Formula & Space group & System & Theory & Volume [Å³/atom] \\
\hline
MgK2ZnF6 & Fm-3m & - & HSE06 & 13.2 \\
PdNiO$_{2}$ & R$\bar{3}$m, no. 166 & - & GGA-PBEsol & 10.4 \\
Ga$_{2}$Al$_{2}$P$_{3}$Bi & P3m1, no. 156 & - & GFN1-xTB (tight binding) & 25.1 \\
LuAl & Pm$\bar{3}$m, no. 221 & - & PET-OMat-S (machine-learned potential) & 21.8 \\
Mg$_{2}$CdZn$_{3}$S$_{6}$ & P3m1, no. 156 & - & MACE-MPA-0 (machine-learned potential) & 17.7 \\
Ag$_{4}$C$_{2}$S$_{5}$O & P1, no. 1 & - & r²SCAN+D4 & 19.4 \\
ZrCo$_{3}$Si$_{2}$ & P6/mmm, no. 191 & - & r²SCAN & 12.6 \\
Al$_{2}$NP & R3m, no. 160 & under 5 GPa pressure & r²SCAN & 14.4 \\
Ga$_{3}$Al$_{2}$N$_{3}$As$_{2}$ & R3m, no. 160 & - & GGA-PBEsol & 15.1 \\
ScHfO$_{2}$ & P6$_{3}$/mmc, no. 194 & - & r²SCAN & 11.4 \\
Ag4TiGeS6 & P1 & - & optPBE-vdW & 23.2 \\
CdHgZnTe$_{3}$ & Cm, no. 8 & - & PET-OMat-S (machine-learned potential) & 34.1 \\
Fe$_{3}$GaSi$_{2}$ & P6/mmm, no. 191 & +0.8% equibiaxial strain in (0001) & PET-OMat-S (machine-learned potential) & 13.7 \\
Ba$_{2}$AlTaO$_{6}$ & Fm$\bar{3}$m, no. 225 & - & OFR2 & 12.5 \\
LaCoSi & I4$_{1}$md, no. 109 & - & rev-vdW-DF2 & 19.9 \\
VIr2Zn & P4/mmm & - & LDA & 13.2 \\
Pd3Se2 & R32 & at 2.5 GPa & HSE06 & 18.3 \\
RbMoSeO6 & P312 & +3% uniaxial strain along [11-20] & OFR2 & 15.8 \\
NaLiAgSb & F$\bar{4}$3m, no. 216 & - & GGA-PBEsol & 19.5 \\
KNaCdSn & F$\bar{4}$3m, no. 216 & - & GGA-PBEsol & 26.1 \\
Mg$_{3}$N$_{2}$ & R$\bar{3}$c, no. 167 & - & SevenNet-0 (machine-learned potential) & 12.2 \\
Na$_{2}$CdBr$_{4}$ & Cmmm, no. 65 & - & r²SCAN+D4 & 28.7 \\
WSi & P4/nmm, no. 129 & uniaxial [100] strain of -1% & GGA-PBEsol & 13.8 \\
YCo$_{2}$Ge$_{2}$ & I4/mmm, no. 139 & +1.5% equibiaxial strain in (001) & HSE06 & 15.7 \\